Simulation summary

formula & case & functional & shortest nonbonded distance from adsorbate Cl to surface Cl [Å] & largest change in B-Cl bond length on adsorption [Å] \\
\hline
BCl3 adsorbed on chlorinated α-Al2O3(0001), with 5.1 terminal Cl and 5.1 bridging OH per nm² & coverage 0.73 per nm², intact & r2SCAN+rVV10 & 3.76 & 0.001 \\